DFT-HSE06 gives SrLaNiTaO6 (Cm) a theoretical smallest valence-to-conduction band separation at the same k-point of 4.02 eV and a theoretical SOC-corrected band gap of 3.85 eV.
DFT-HSE06 gives Yb2O2(SO4) (C2/c) a theoretical smallest valence-to-conduction band separation at the same k-point of 4.28 eV.
DFT-HSE06 predicts that C2H5Cl3O (Pca21, #29) has a theoretical smallest valence-to-conduction band separation at the same k-point of 6.26 eV and a theoretical SOC-corrected band gap of 6.22 eV.
r2SCAN+rVV10 gives Bi4GeSe7 (P-3m1) a theoretical smallest valence-to-conduction band separation at the same k-point of 0.65 eV and a theoretical SOC-corrected band gap of 0.11 eV.
DFT-HSE06 predicts that the thallium copper zirconium fluoride TlCu2ZrF8 (C2/m, #12) has a theoretical smallest valence-to-conduction band separation at the same k-point of 0.50 eV.
DFT-r2SCAN gives the scandium gallium aluminum oxide ScGaAl2O6 (C2/c, #15) a theoretical smallest valence-to-conduction band separation at the same k-point of 4.70 eV.
DFT-HSE06 predicts that C15H18ClNO2 (P-1, #2) has a theoretical smallest valence-to-conduction band separation at the same k-point of 4.44 eV and a theoretical SOC-corrected band gap of 4.44 eV.
DFT-HSE06 gives the barium calcium iron fluoride BaCaFeF7 (P21/c, #14) a theoretical smallest valence-to-conduction band separation at the same k-point of 5.25 eV.